| crystal | space group | theory | energy of formation [eV per atom] |
|---|---|---|---|
| ZnTi2O2(PO4)2 | Fdd2 | DFT (r2SCAN) | -2.62 |
| Rb₂TiVS₄ | Fddd, No. 70 | r²SCAN+rVV10 | -1.46 |
| CsMn₅Se₈ | C2/m, No. 12 | DFT (r2SCAN) | -0.87 |
| CsV₂P₅O₁₆ | Pc, No. 7 | r²SCAN+U | -2.54 |
| FrCuS | Cmcm, No. 63 | r²SCAN+rVV10 | -0.85 |
| Zn2In2Ga3 | C2/m | DFT (r2SCAN) | 0.09 |
| FeRhPt₂ | Cmmm, No. 65 | DFT (r2SCAN) | -0.23 |
| Hf₉Mo₄Co | P6₃/mmc, No. 194 | DFT (r2SCAN) | -0.15 |